Computed values

Compound & Symmetry & System & Theory & Remark & Result \\
\hline
La$_5$Ni$_5$Cu$_2$ & C2/m, #12 & - & WC & - & density of states within about 0.4 eV of the Fermi level 0.709 states/eV per atom \\
Mo3Al2C & P4132 & V substituting for Mo, 1 in 12 & PET-OMat-S (machine-learned potential) & - & substitution energy -0.5 eV \\
InAlAsSb & Pmmn & (100) surface, 7.5 Å film & HISS & - & computed band gap 0.0 eV \\
In$_6$Ga$_2$PtO$_8$ & Fm-3m, #225 & - & r²SCAN & - & volume 15 Å³/atom \\
ordered BaAs$_{2.5}$P$_{0.5}$ & Cm, #8 & - & B3PW91 & - & volume 28 Å³/atom \\
SrY$_2$Ni$_4$Ga$_2$ & C2/m, #12 & - & GGA-PBEsol & - & lowest optical phonon at the zone centre (negative if imaginary) 87.93 cm⁻¹ \\
MgCdZnSe3 & P3m1 & In substituting for Zn (site 2 of 2), 1 in 6 & MS0 & doubtful: the moment doesn't fit the electron count, so bands are partly filled on this k-mesh & computed widest gap near the Fermi level 1.057 eV; computed gap between filled and empty levels 0.000 eV \\
Ta2Nb2As5P3 & Cm & neutral As vacancy (next to 2 Nb, 3 P and 1 Ta), 36-atom cell, from the pure elements & r2SCAN+rVV10+SOC & - & formation energy 3.1 eV \\
IrPtNi$_2$Si$_4$ & Pm, #6 & $\mathrm{As_{Si}}$ (next to 2 Ir, 2 Ni, 2 Pt and 2 Si), with 12.5% arsenic & r²SCAN & - & density of states within about 0.4 eV of the Fermi level 0.283 states/eV per atom \\
ordered Co$_2$FeSi$_{0.75}$Ge$_{0.25}$ & P4/mmm, #123 & - & MS-PBEl & doubtful: it includes the strain energy of another functional's geometry & energy of mixing from Co2FeSi and Co2FeGe in the Pm-3m structure 2.197 meV/atom \\
BaIrSbO6 & P312 & neutral Sb interstitial, 27-atom cell & r²SCAN & - & largest shift of a host atom 2.914 Å \\
CuC$_4$N$_2$H$_4$Cl$_2$ & C2/m, #12 & nanosheet, 3 monolayers & BEEF-vdW & - & largest spin moment on one atom 0.524 μB \\
A15 V$_3$Au & - & $\mathrm{La_{V}}$, substituted fraction x = 1/24 & r²SCAN & - & substitution energy 2.6 eV \\
ordered GaSe$_{0.75}$S$_{0.25}$ & Pmc2$_1$, #26 & - & r2SCAN+D3(BJ) & - & formation energy -0.7 eV/atom \\
CsKNaUCl$_6$ & F-43m, #216 & - & GGA-PBEsol & doubtful & hole mass (harmonic mean over directions) 8.223 m_e \\
Hf$_2$CN & P4/nmm, #129 & (100) slab, slab thickness = 4.8 Å & r²SCAN & - & mean distance to the nearest neighbour 2.232 Å; distance between the film's outermost nuclei 3.208 Å; shortest distance between two atoms 2.213 Å \\